DFT results

GaLu3O6 in R3, #146 was studied in r2SCAN (remark: doubtful), where its reciprocal of the direction-averaged inverse hole effective mass equals 1.292 m_0.
Within revPBE, h-BN in P6_3/mmc, #194 (under uniaxial strain of -1.6% in the [11-20] direction) (remark: doubtful: the cell may not be fully relaxed) is found to have a reciprocal of the direction-averaged inverse hole effective mass of 0.909 m_0.
Within PBEsol, SnTiO3 in Amm2, #38 (under 5 GPa) is found to have a reciprocal of the direction-averaged inverse hole effective mass of 0.406 m_0.
Within PBEsol, ordered Ga0.5Al1.5O3 in R3, #146 (+2% [11-20] uniaxial strain, lateral dimensions fixed) (remark: doubtful) is found to have a reciprocal of the direction-averaged inverse hole effective mass of 1.727 m_0.
Within SCAN, a nanosheet of TiPt2S2Se4 (uniaxial strain of -2% parallel to the shortest primitive vector) is found to have a reciprocal of the direction-averaged inverse hole effective mass of 0.297 m_0.
Within PBEsol, monoclinic HfO2 in P21/c (remark: doubtful) is found to have a reciprocal of the direction-averaged inverse hole effective mass of 2.541 m_0.
Pb3CdS4 in R-3m, #166 (biaxially strained by +3% in the (0001) plane, cell otherwise fixed) was studied in LDA, where its reciprocal of the direction-averaged inverse hole effective mass equals 0.248 m_0, its E_strain equals 19.40 meV per atom and its mean biaxial stress (tension positive) equals 4.189 GPa.
Within PBEsol, ordered Cd0.5Mg0.5Ga2O4 in F-43m, #216 (biaxially strained by -2% in the (001) plane) (remark: doubtful) is found to have a reciprocal of the direction-averaged inverse hole effective mass of 1.077 m_0.
MgSn2TeO6 in Fm-3m, #225 was studied in LDA, where its reciprocal of the direction-averaged inverse hole effective mass equals 0.545 m_0.
Within PBE, HfSiC2 in R3m, #160 (remark: doubtful) is found to have a reciprocal of the direction-averaged inverse hole effective mass of 1.164 m_0.
α-Si3N4 was studied in PBEsol (remark: doubtful), where its reciprocal of the direction-averaged inverse hole effective mass equals 1.377 m_0.
Within PBE, MgSbF5 in P21/c (+1.6% biaxial strain in the (010) plane, other dimensions held) is found to have a reciprocal of the direction-averaged inverse hole effective mass of 3.342 m_0, an E_strain of 1.140 meV per atom and a mean biaxial stress (tension positive) of 1.366 GPa.
Within LDA, Ga2AlN3 in C2/c is found to have a reciprocal of the direction-averaged inverse hole effective mass of 0.621 m_0.
ZrSiC2 in P6_3mc, #186 was studied in GLLB-SC, where its reciprocal of the direction-averaged inverse hole effective mass equals 0.376 m_0.
CuAu-ordered GaAlAs2 in P-4m2 (+1.5% uniaxial strain along [100]) was studied in PBE+D3(BJ), where its reciprocal of the direction-averaged inverse hole effective mass equals 0.178 m_0.
Within r2SCAN, ordered Ga0.75Al0.25N in Cm, #8 (constrained to the In3AlN4 lattice) is found to have a reciprocal of the direction-averaged inverse hole effective mass of 0.297 m_0.
YSc2GaN4 in P2/m was studied in PBEsol, where its reciprocal of the direction-averaged inverse hole effective mass equals 0.318 m_0, its isotropic shear modulus μ (Hill approximation) equals 118.2 GPa, its aggregate Young's modulus Y (VRH) equals 294.0 GPa, its ν_VRH equals 0.244 and its polycrystalline longitudinal sound velocity equals 8.026 km/s.
SnSiO4 in Pmma (at 4.5 GPa) was studied in r2SCAN (remark: doubtful), where its reciprocal of the direction-averaged inverse hole effective mass equals 1.573 m_0.
Within PBEsol, GeCS4 in I-4, #82 is found to have a reciprocal of the direction-averaged inverse hole effective mass of 0.461 m_0, an isotropic shear modulus μ (Hill approximation) of 25.09 GPa, an aggregate Young's modulus Y (VRH) of 60.78 GPa, a C11 of 66.41 GPa and a C12 of 2.53 GPa.
FeAsCl in Pmn2_1, #31 was studied in PBE, where its reciprocal of the direction-averaged inverse hole effective mass equals 1.529 m_0.
Within MS2, ordered Ga0.5Al0.5P in P3m1, #156 is found to have a reciprocal of the direction-averaged inverse hole effective mass of 0.342 m_0.
wurtzite ZnSe in P6_3mc, #186 (biaxially strained by +1.5% in the (0001) plane) was studied in WC, where its reciprocal of the direction-averaged inverse hole effective mass equals 0.208 m_0. Experimentally, unstrained ZnSe (zincblende, F-43m) has a hole mass of 0.6 m_e (300 K).
Within PBEsol, cubic perovskite BaSnO3 (remark: doubtful) is found to have a reciprocal of the direction-averaged inverse hole effective mass of 0.943 m_0.
Within PBE, LiScF4 in R-3m, #166 (shear strain of +3% between the [0001] and [1-100] directions) (remark: doubtful) is found to have a reciprocal of the direction-averaged inverse hole effective mass of 2.376 m_0.